Calculated properties

1. rhombohedral TlK2CsBr6 [R3]: r2SCAN+rVV10 Tl 6p orbital occupancy per atom 1.4, Br 4p orbital occupancy per atom 5.5, Br 4p-band center vs. VBM (occupied states) -0.69 eV
2. orthorhombic AuIrZr2 [Amm2]: r²SCAN Zr 4d orbital occupancy per atom 3.0, centroid of the occupied Zr 4d PDOS (EF = 0) -2.60 eV, Ir 5d orbital occupancy per atom 8.0, centroid of the occupied Ir 5d PDOS (EF = 0) -2.97 eV, Au 5d orbital occupancy per atom 9.4, centroid of the occupied Au 5d PDOS (EF = 0) -5.87 eV
3. orthorhombic germanium ditelluride [Fdd2]: r2SCAN+rVV10 Ge 4s orbital occupancy per atom 1.4, Ge 4s-band center vs. VBM (occupied states) -9.18 eV, Ge 4p orbital occupancy per atom 2.5, Te 5s orbital occupancy per atom 1.8, Te 5s-band center vs. VBM (occupied states) -10.57 eV, Te 5p orbital occupancy per atom 4.2
4. tetragonal RuCoBa2O6 [I4/mmm]: r2SCAN+U O 2p orbital occupancy per atom 5.1, centroid of the occupied O 2p PDOS (EF = 0) -2.77 eV
5. monoclinic EuI3O9 [P21/c]: r²SCAN Eu 5d orbital occupancy per atom 1.1, Eu 5d-band center vs. VBM (occupied states) -3.21 eV, Eu 4f orbital occupancy per atom 6.2, Eu 4f-band center vs. VBM (occupied states) -1.04 eV, I 5p orbital occupancy per atom 2.2, I 5p-band center vs. VBM (occupied states) -5.00 eV
6. monoclinic C20H10Cl2N2 [C2/c]: r2SCAN+rVV10 Cl 3p orbital occupancy per atom 5.0, Cl 3p-band center vs. VBM (occupied states) -3.78 eV
7. Cr2Rh5Ge [Pbam]: r²SCAN Ge 4p orbital occupancy per atom 2.8, centroid of the occupied Ge 4p PDOS (EF = 0) -4.48 eV
8. orthorhombic Rb5AsSe4Cl2 [Amm2]: r2SCAN+rVV10 Rb 4p orbital occupancy per atom 6.0, Rb 4p-band center vs. VBM (occupied states) -10.62 eV, As 4s orbital occupancy per atom 1.5, As 4s-band center vs. VBM (occupied states) -12.20 eV, As 4p orbital occupancy per atom 2.8, Se 4p orbital occupancy per atom 4.8
9. tetragonal Rh4Ni2Hf2C [I4/mmm]: r²SCAN Hf 5d orbital occupancy per atom 2.8, centroid of the occupied Hf 5d PDOS (EF = 0) -3.72 eV, Ni 3d orbital occupancy per atom 8.8, centroid of the occupied Ni 3d PDOS (EF = 0) -2.39 eV, Rh 4d orbital occupancy per atom 8.2, centroid of the occupied Rh 4d PDOS (EF = 0) -3.49 eV
10. hexagonal GaAgV4C2 [P-6m2]: r²SCAN Ga 4p orbital occupancy per atom 2.3, centroid of the occupied Ga 4p PDOS (EF = 0) -3.52 eV, C 2p orbital occupancy per atom 3.3, centroid of the occupied C 2p PDOS (EF = 0) -4.69 eV
11. orthorhombic Mn2HPO3F2 [Pnma]: r2SCAN+U O 2p orbital occupancy per atom 5.1, O 2p-band center vs. VBM (occupied states) -4.03 eV, F 2p orbital occupancy per atom 5.8, F 2p-band center vs. VBM (occupied states) -4.48 eV
12. orthorhombic Ca4N2S [Cmcm]: r²SCAN N 2p orbital occupancy per atom 4.9, N 2p-band center vs. VBM (occupied states) -0.82 eV, S 3p orbital occupancy per atom 5.4, S 3p-band center vs. VBM (occupied states) -3.16 eV